First-principles data

Q: What does DFT-r2SCAN give for Y₂RuFe₃ (101̄0) (space group P6₃/mmc, no. 194) (4.4 Å film)?
A: The theoretical band gap is 0.00 eV.

Q: What does HISS give for the (110) surface of Tl2ReCl2Br4 (space group C2/m) (17.2 Å film) (remark: not the ground state)?
A: The theoretical band gap is 3.10 eV.

Task: estimate the DFT-HSE06 result for CdHgZn₃Te₅ (112̄0) (space group R3m, no. 160) (6.6 Å film).
Answer: theoretical band gap 2.16 eV

Q: What does HISS give for a (101)-cut slab of Ta₃B₂ (about 9 Å thick, with Hf for the outermost Ta)?
A: The theoretical band gap is 0.00 eV.

Q: What does r2SCAN+D3(BJ)-ATM+SOC give for the (110) surface of ScAuZnAl (space group F-43m) (9.1 Å film)?
A: The theoretical band gap is 0.00 eV.

Task: estimate the DFT-HSE06 result for the (001) surface of Fe4Zn3 (space group I4/mmm) (10.0 Å film).
Answer: theoretical band gap 0.00 eV

Q: What does HSEsol give for LaAg₂Si₂ (100) (space group I4/mmm, no. 139) (8.5 Å film)?
A: The theoretical band gap is 0.00 eV.

Task: estimate the DFT-PBEsol result for Ni₂HfSi (001) (space group Pmma, no. 51) (18.1 Å film).
Answer: theoretical band gap 0.00 eV

Q: What does DFT-PBEsol give for a (100) film of LaZnAs2 (about 8 Å thick (on the ordered crystal's own axes), with Mg for the outermost Zn)?
A: The theoretical band gap is 0.00 eV.

Task: estimate the B3PW91 result for NaBaSr₃Ta₃O₁₂ (space group R3̄m, no. 166).
Answer: theoretical band gap 4.88 eV

Task: estimate the WC result for the (110) surface of BaSr3Pd (space group Cmc21) (22.2 Å film).
Answer: theoretical band gap 0.00 eV

Task: estimate the DFT-PBEsol result for Pd4Ga3Sn (space group R3).
Answer: theoretical band gap 0.00 eV

Q: What does r2SCAN+D3(BJ) give for a sheet of TaMoS4 (space group Pmma) (1 layer)?
A: The theoretical band gap is 0.00 eV.

Q: What does AK13 give for GaO (space group Immm)?
A: The theoretical band gap is 2.74 eV.

Task: estimate the HSEsol result for the (100) surface of ZnAlNO (space group Pca21) (13.7 Å film).
Answer: theoretical band gap 2.96 eV

Q: What does DFT-HSE06 give for LaPSe (110) (space group Pnma, no. 62) (10.3 Å film)?
A: The theoretical band gap is 1.09 eV.